First-principles data

Si–Ge scission in SiGe by F⁻(aq) with NH<sub>4</sub>⁺(aq) (cluster model: SiH(GeH<sub>3</sub>)(OH)-GeH<sub>3</sub>), associative reaction path, 1 M etchant as a preformed complex, 3 added explicit waters | ωB97M-V/C-PCM//B3LYP-D4 (remark: this method missed its lab check; the change with temperature is unreliable; ωB97M-V's barriers for Ge and SiGe are far above those from measured etch rates) | decadic logarithm of the Eyring–Polanyi rate per bond in s⁻¹ at 80 °C with the pre-formed etchant complex at 1 mol dm⁻³ 4.9
wurtzite GaN (P63mc), Zn on Ga's site next to interstitial F, charge -1, spin 1/2, about Cs symmetry, nucleus: Ga with 4 N at 1.89 to 1.96 Å, 1.89 Å from the atom with the most spin | PBEsol on HSE06 geometries | C<sub>Q</sub>(⁶⁹Ga) 18.7 MHz | site spin magnetisation (Voronoi-cell integration) 0.001 electrons
ZrN(100), initially unterminated, after 1.2 N/nm² were exchanged for 3 Cl each, cell area 0.84 nm² | r2SCAN+rVV10 (remark: from a provisional projection) | average Cl–Zr ICOHP of added Cl bonded to 1 Zr -4.78 eV | ⟨ICOBI⟩(Cl–Zr), added Cl, CN_Zr = 1 0.80
a-LaAlO<sub>3</sub>, one Kr atom, static, min.-energy site, 1 cell, d(center–nearest atom) = 2.52 Å in pristine glass, min. contact d(Kr···O) = 2.76 Å | r2SCAN+rVV10 (remark: a learned potential made the glass) | highest harmonic frequency of the guest (host atoms fixed) 160 cm⁻¹ | 2nd highest harmonic frequency from the guest-only partial Hessian 110 cm⁻¹ | 3rd highest harmonic vibrational wavenumber of the guest in the rigid glass 110 cm⁻¹
near-interfacial oxygen vacancy in the HfO<sub>2</sub>/GaN(0001) system, 4.7 Å into amorphous HfO<sub>2</sub> from interface 2 (N face, (000-1), of GaN), site bonded to 3 Hf | HSE (remark: one site in one model; one charge is only metastable; the glass itself may hold the carrier; not converged with the cell's size; a lower structure may be missing; this method missed its lab check) | E(+2/0) − E<sub>V</sub>, with E<sub>V</sub> of amorphous HfO<sub>2</sub> 4.43 eV | E<sub>CBM</sub>(a-HfO<sub>2</sub>) − ε(+2/0) 1.13 eV
interstitial oxygen near the interface between amorphous HfO<sub>2</sub> and monolayer MoS<sub>2</sub>, 0.1 Å into the monolayer MoS2 from interface 1, bonded to 1 S at charge 0, bonded to 1 H + 1 Hf at charge -2 | HSE06+D3(BJ) (remark: one site in one model; shallow levels aren't counted; the defect moves or rebonds away from this site) | charge state of lowest formation energy for E<sub>F</sub> at the MoS<sub>2</sub> monolayer VBM 0.00 e | equilibrium charge state (E<sub>F</sub> at the 1L-MoS<sub>2</sub> CBM) -2 e
dissociation of adsorbed TaBr<sub>5</sub> into TaBr<sub>4</sub>* and Br* on Si-terminated TaSi<sub>2</sub>(10-12) bearing 3.9 N(CH<sub>3</sub>)<sub>2</sub> per nm², A = 1.53 nm² | optB88-vdW//rev-vdW-DF2 (remark: the same calculation in rev-vdW-DF2 missed its lab check on clean surfaces' barriers; it may split as it lands; the surface itself rearranges) | forward activation barrier from the adsorbed reactant 0.66 eV
reaction Si3H8* → SiH3SiH2* + SiH3* on Si-terminated IrSi(011) (axes b < a < c) precovered with 7.6 Si per nm², A = 1.57 nm² | harmonic transition-state theory on optB88-vdW//rev-vdW-DF2 (remark: the same calculation in rev-vdW-DF2 missed its lab check on clean surfaces' barriers) | log10 of the forward rate constant in s⁻¹ at 200 °C 4.4 | log10 of the forward rate constant in s⁻¹ at 300 °C 5.7 | log10 of the forward rate constant in s⁻¹ at 400 °C 6.7 | log10 of the reverse rate constant in s⁻¹ at 300 °C, per site at unit coverages -3.3 | log10 of the reactive sticking probability at 300 °C -5.3
clean cation-polar (A) GaAs(111)-2×2 surface, reaction Zn(CH3)2(g) → ZnCH3* + CH3* (dissociative adsorption; ZnCH3 goes to the As atom and CH3 to the Ga atom) at two bonded surface atoms (bare Ga and bare As), surface supercell of 1.66 nm² | rev-vdW-DF2//r2SCAN+rVV10 (remark: not checked against measurements) | precursor-state adsorption energy before reaction (negative = bound) -0.34 eV | reaction energy from separated reactants to product -1.20 eV
the reaction SiH3N(CH3)2* → SiH2N(CH3)2* + H* on Ni/Si-terminated NiSi(111) precovered with 1.9 Me-amd per nm², 1.54 nm² cell, Me-amd: N,N'-dimethylacetamidinate | harmonic transition-state theory on optB88-vdW//rev-vdW-DF2 (remark: the same calculation in rev-vdW-DF2 missed its lab check on clean surfaces' barriers; the layer rearranges into a higher form than its reference, and a lower one may exist; the search may have missed a lower arrangement of the layer; may be too fast, as any rise to the separated fragments isn't counted) | log10 of the reactive sticking coefficient at 300 °C, neglecting site blocking by the layer -1.1
Si (Fd-3m, No. 227), substitutional Ir on the Si site at a perfect 60° dislocation, Burgers vector 1/2⟨110⟩, line along ⟨110⟩, glide plane (111), core structure: glide set, with a 5/7 ring and its core atoms paired along the line, one defect per 15.4 Å of line | r²SCAN (remark: this method missed its lab check) | binding energy to the dislocation in charge state 0 (positive = attractive) 0.95 eV | binding energy to the dislocation in charge state -1 (positive = attractive) 1.40 eV
five-coordinate site of GaF<sub>3</sub>(01-12), ligand transfer F* + BCl3 → Cl* + BFCl2, which hands Cl to a top Ga atom (originally bonded to 5 F; already with 2 Cl in place of as many F), cell area 2.01 nm² | transition-state theory on HSE06-D3(BJ)//r2SCAN+rVV10 (remark: r2SCAN+rVV10 missed its lab check on barriers; a higher saddle may lie on the way; other bonds change too; the saddle covers only a later part of the step) | lg(r/s⁻¹) per free surface site at 250 °C, starting from the gas at a pressure of 1 Torr -6.9 | lg(r/s⁻¹) per free surface site at 350 °C, starting from the gas at a pressure of 1 Torr -5.6 | log10 of the kinetic constant in s⁻¹ for the adsorbed molecule passing over the barrier at 150 °C -8.8 | log10 of the kinetic constant in s⁻¹ for the adsorbed molecule passing over the barrier at 250 °C -4.6 | log10 of the kinetic constant in s⁻¹ for the adsorbed molecule passing over the barrier at 350 °C -1.8
H abstraction step Rh(N,N′-dimethylacetamidinate)(CO)<sub>2</sub>* → Rh(CH<sub>3</sub>NC(CH<sub>3</sub>)NCH<sub>2</sub>)(CO)<sub>2</sub>* + H* on rhodium(111) at a NH precoverage of 5.7 nm⁻², 1.57 nm² cell, Me-amd: N,N'-dimethylacetamidinate | harmonic transition-state theory on rev-vdW-DF2 (remark: this method missed its lab check on clean surfaces' barriers; may be too fast, as any rise to the separated fragments isn't counted) | log10 of the forward rate constant in s⁻¹ at 200 °C 4.4 | log10 of the forward rate constant in s⁻¹ at 300 °C 5.5 | log10 of the forward rate constant in s⁻¹ at 400 °C 6.4 | log10 of the reactive sticking coefficient at 300 °C, neglecting site blocking by the layer 0.0
amorphous In-Ga-Zn-O (In:Ga:Zn = 3:2:1), O atom (bonded to 1 In, 1 Ga and 2 Zn; to 2 Ga and 1 Zn without the defect; 3.62 Å from the defect) at interstitial H (charge -1; as a hydroxyl; nearest metals Ga at 2.3 Å, In at 2.5 Å, Ga at 2.5 Å, In at 2.6 Å and In at 2.9 Å) | r²SCAN (remark: such values missed their lab check; a learned potential made the glass; metals trap two of the electrons, and in HSE06 such forms are almost never as stable as charge +1; includes a lasting rearrangement of the glass) | electric quadrupole coupling constant C_Q of the O-17 nucleus 3.14 MHz | η<sub>Q</sub> 0.41
amorphous In-Ga-O with In:Ga = 3:1, In atom (bonded to 6 O; 3.60 Å from the defect) at an O vacancy (charge 0; the missing O was bonded to 3 In and 1 Ga; nearest metals In at 1.7 Å, In at 2.0 Å, Ga at 2.4 Å, In at 2.7 Å and In at 3.6 Å) | HSE06 on r2SCAN geometries (remark: such values missed their lab check, which had only other elements; a learned potential made the glass) | ¹¹⁵In C_Q 201 MHz
intermediate in the aqueous cleavage of the Si-O bond of Si(CH2OH)(OH)2-OSiH3 (a cluster model of a low-k film or a silane's monolayer) by water, 3 further explicit waters, in pure water, associative path; at this point: adduct | ωB97M-V/SMD//B3LYP-D4 | WBI of the Si–O bond to the leaving group 0.51 | charge of the central Si in Knizia's intrinsic atomic orbital scheme 1.75 e | IAO atomic charge on the departing O atom -1.03 e
HfZrO4 (Pc), Ag on Hf's site, polar orthorhombic phase, Hf and Zr in alternate (001) planes, charge +1, spin 1, about C1 symmetry, nucleus: O with 2 Hf at 2.13 to 2.30 Å, 2 Zr at 2.15 to 2.30 Å and 1 O at 2.35 Å, 2.35 Å from the atom with the most spin | PBEsol on HSE06 geometries (remark: a lower, rearranged state exists) | ¹⁷O isotropic hyperfine coupling constant -8.84 MHz | anisotropic part b of the ¹⁷O hyperfine interaction (A∥ = a<sub>iso</sub> + 2b) -12.2 MHz | electric quadrupole interaction constant eQV_zz/h of O-17 2.06 MHz | site spin magnetisation (Voronoi-cell integration) 0.153 electrons
2H-MoSe2 (P63/mmc) with C on 2.08% of the Se sites (6.7×10²⁰ cm⁻³), bulk layered crystal, periodic array of neutral dopants, at the undoped r2SCAN+rVV10 lattice, no spin-orbit coupling | TASK on r2SCAN+rVV10 geometries (remark: not checked against measurements) | computed centre of gravity of the impurity band in the band gap above the top of the valence band 0.84 eV | computed E<sub>bottom</sub>(in-gap impurity band) − E<sub>V</sub> 0.82 eV | computed upper edge of the in-gap impurity band relative to the VBM 0.90 eV | occupancy of the in-gap impurity band 0.0 % | C-projected weight of the in-gap impurity band 15 % | in-gap IB weight on the NN atoms of C 12 %
cation–anion codoped Pca2₁ ZrO<sub>2</sub> (V on 12.5% of cation sites, N on 6.25% of anion sites), fully relaxed at zero stress, one Zr<sub>28</sub>V<sub>4</sub>O<sub>60</sub>N<sub>4</sub> special quasirandom structure, uniform switching path that exchanges the polar and spacer layers | r²SCAN (remark: the same calculation in r2SCAN+rVV10 missed its lab check; the polar phase is strongly distorted; a more distorted form of the stress-free polar phase is lower; real films switch at far lower fields) | intrinsic E<sub>c</sub> from the steepest slope of the path (forward) 7.5 MV/cm | intrinsic E<sub>c</sub> from the steepest slope of the path (backward) 1.3 MV/cm
interstitial hydrogen near the interfaces of SiO<sub>2</sub> with the two polar faces of Al<sub>0.25</sub>Ga<sub>0.75</sub>N, 3.6 Å into a-SiO<sub>2</sub> from interface 1, where SiO<sub>2</sub> meets the metal-polar (0001) face of Al<sub>0.25</sub>Ga<sub>0.75</sub>N, +1 charge: 1 O neighbour(s), -1 charge: 1 Si neighbour(s) | HSE (remark: one site in one model; the defect moves or rebonds away from this site; not converged with the cell's size; its depth differs with its charge; this method missed its lab check) | thermodynamic charge transition level ε(+1/-1) referenced to the Al<sub>0.25</sub>Ga<sub>0.75</sub>N valence band maximum 2.96 eV | thermodynamic transition level (+1/-1), energy below the conduction band edge of Al<sub>0.25</sub>Ga<sub>0.75</sub>N 0.76 eV | E(+1/-1) − E<sub>V</sub>, with E<sub>V</sub> of amorphous SiO<sub>2</sub> 3.97 eV | E<sub>CBM</sub>(a-SiO<sub>2</sub>) − ε(+1/-1) 3.50 eV
reaction [Ti(NH<sub>3</sub>)(OH)<sub>4</sub>(H<sub>2</sub>O)] (distorted octahedral, S = 0) → [Ti(NH<sub>3</sub>)(OH)<sub>4</sub>] (trigonal bipyramidal, S = 0) in water, liquid water as the balancing species | LC-ωPBE-D3(BJ)/SMD//B3LYP-D4 with no outer waters (remark: not checked against measurements) | Gibbs energy change under standard-state conditions at 25 °C -16.5 kJ mol⁻¹
non-defective Al-O bond near the Al<sub>2</sub>O<sub>3</sub>-on-In<sub>0.5</sub>Ga<sub>0.5</sub>As(001) interface (As-terminated), 1.7 Å into the amorphous Al2O3 from interface 1, the upper As-terminated (001) face of In0.5Ga0.5As against Al2O3, total charge 0, reaction: Al-O + H2 → Al-H + H-O | RPBE (remark: one path at one site in one model; may include a change elsewhere in the stack; not checked against measurements) | activation barrier in the forward direction 0.84 eV | energy of the transition state relative to the final state 1.31 eV | ΔE<sub>rxn</sub> -0.47 eV
cubic Y<sub>2</sub>O<sub>3</sub>, Al-on-Y substitution, charge +1, spin 1/2, on the Y site with 6 O at a mean 2.28 Å, about C1 symmetry, nucleus: Al with 4 O at 1.82 to 1.88 Å, part of the defect, 2.89 Å from the atom with the most spin | HSE | ²⁷Al nuclear quadrupole coupling constant (NQCC) 3.60 MHz | quadrupolar asymmetry parameter η<sub>Q</sub> 0.66 | site spin magnetisation (Voronoi-cell integration) -0.006 electrons | s-projected spin magnetization within the atom's PAW sphere -0.001 electrons | p-orbital spin population in the atom's PAW sphere -0.002 electrons | d contribution to the site's PAW-sphere spin magnetisation -0.001 electrons
Ni_W–V_Se complex in free-standing monolayer 2H-WSe<sub>2</sub> | rev-vdW-DF2 (remark: such values missed their lab check) | E(0/+1) - E<sub>VBM</sub> 0.08 eV | E<sub>CBM</sub> - E(0/+1) 1.52 eV | defect level ε(+1/0) with respect to the vacuum level -5.23 eV | E(-1/0) - E<sub>VBM</sub> 1.19 eV | E<sub>CBM</sub> - E(-1/0) 0.41 eV | defect level ε(0/-1) with respect to the vacuum level -4.12 eV